a free-standing (100) film of 8 cation layers cut from antipolar orthorhombic (Pbca) HfO2, indexed on a 10.0 × 5.2 × 5.0 Å cell, bare by r2SCAN+rVV10 (remark: not checked against measurements) => average bond length d_avg in cation layer 1 from the surface (mean of both sides of the slab) 2.075 Å, average bond length d_avg in cation layer 2 from the surface (mean of both sides of the slab) 2.128 Å, average bond length d_avg in cation layer 3 from the surface (mean of both sides of the slab) 2.135 Å, average bond length d_avg in cation layer 4 from the surface (mean of both sides of the slab) 2.133 Å